Computed values

crystal & space group & system & theory & remark & highest phonon wavenumber at q = 0 (without LO–TO splitting) [cm⁻¹] \\
\hline
Ge3Si & R3m & -3% biaxial strain in the (10-10) plane & PET-OMAD-S (machine-learned potential) & without LO-TO splitting & 407 \\